With HSE06, we obtain for interstitial Mn in germanium (Ge) (at the measured lattice, charge +2, spin 5/2, about Td symmetry, nucleus: Ge with 4 Ge at 2.45 to 2.52 Å and 1 Mn at 2.58 Å, 2.58 Å from the atom with the most spin, mean of 4 alike) (remark: the isotropic part lacks core polarization) a ⁷³Ge Fermi contact hyperfine interaction of 0.58 MHz and an anisotropic ⁷³Ge hyperfine coupling constant b (A∥ = a + 2b) of 0.49 MHz.